Computed values

When LiAlS2 (space group Pna21) is calculated with derived from G0W0 with the Bethe-Salpeter equation (from r2SCAN), the computed absolute deviation of the optical gap from 5.2 eV is 0.57 eV.
When NaLaO2 (space group I41/amd) is calculated with derived from G0W0 with the Bethe-Salpeter equation (from r2SCAN), the computed absolute deviation of the optical gap from 5.2 eV is 0.37 eV.
When NaAlS2 (space group No. 122) is calculated with derived from G0W0 with the Bethe-Salpeter equation (from r2SCAN), the computed absolute deviation of the optical gap from 5.2 eV is 0.24 eV.
When LiLa2AsO6 (space group R-3) is calculated with derived from G0W0 with the Bethe-Salpeter equation (from r2SCAN), the computed absolute deviation of the optical gap from 5.2 eV is 1.38 eV.
We ran derived from G0W0 with the Bethe-Salpeter equation (from r2SCAN) on MgAl2TiO6 (space group R3) and found that its computed absolute deviation of the optical gap from 5.2 eV is 0.26 eV.